First-principles data

SrYAuSe$_{3}$ [Cmcm, No. 63]; MS1 (remark: doubtful: it includes the strain energy of another functional's geometry); formation enthalpy -1.57 eV atom⁻¹
WFe$_{4}$Al [F$\bar{4}$3m, No. 216]; PBEsol+DMFT; largest long-lived d-shell local moment in the paramagnetic state 0.886 μB; maximum instantaneous local moment of a d shell 1.982 μB
TaNi$_{4}$P$_{2}$(001) surface [P4$_{2}$/mnm, No. 136], 8.7 Å film; GAM; N(E) within ~0.2 eV of E$_{F}$ 0.717 states/eV per atom
NaCl-type tin selenide, molybdenum-on-tin substitution, 1 in 16; r2SCAN+rVV10 (remark: doubtful); substitution energy E$_{sub}$ 1.81 eV
Y$_{6}$P$_{5}$As [C2/m, No. 12]; PBEsol (remark: without LO-TO splitting); highest-frequency Γ mode without LO–TO splitting 305 cm^-1
germanium diiodide [P$\bar{3}$m1, No. 164], free-standing 2D crystal, 1 layer; HSE06+BSE; ground-state direct-exciton binding energy 0.719 eV; first bright exciton energy E$_{X}$ 2.563 eV
Sc4C2F [R-3m], (11-20) surface, 6.6 Å film; HSE06; calculated energy gap 0.00 eV
MgCd$_{2}$ZnO$_{4}$(010) surface [C2/m, No. 12], 6.3 Å film; HSE06; calculated energy gap 1.44 eV